Task: estimate the PET-OMat-S (machine-learned potential) result for Au2Bi2InSb (space group R3m).
Answer: wavenumber of the lowest-lying optical phonon at the Brillouin zone centre (negative if imaginary) 29.68 cm⁻¹

Q: What does MACE-MPA-0 (machine-learned potential) give for Sc2CoAl3 (space group P63/mmc)?
A: The wavenumber of the lowest-lying optical phonon at the Brillouin zone centre (negative if imaginary) is 72.62 cm⁻¹.